Computed values

Task: estimate the r²SCAN+rVV10 result for hafnium on the tantalum site (Hf$_{\mathrm{Ta}}$) (next to 8 Nb) in Nb$_{5}$Ta$_{4}$ (space group P$\bar{3}$m1, no. 164) (1 in 16).
Answer: average DOS within approximately ±0.4 eV of the Fermi level 1.337 states/eV per atom

Task: estimate the PBEsol+D3(BJ) result for AgF$_{6}$Te (space group Fm$\bar{3}$m, no. 225).
Answer: average DOS within approximately ±0.4 eV of the Fermi level 0.160 states/eV per atom

Q: What does DFT-r2SCAN give for Cu$_{4}$Ga$_{2}$Y (space group I4/mmm, no. 139)?
A: The average DOS within approximately ±0.4 eV of the Fermi level is 0.311 states/eV per atom.

Q: What does DFT-HSE06 give for Ca$_{2}$MgP$_{3}$Pt$_{7}$ (space group I$\bar{4}$m2, no. 119)?
A: The average DOS within approximately ±0.4 eV of the Fermi level is 0.239 states/eV per atom.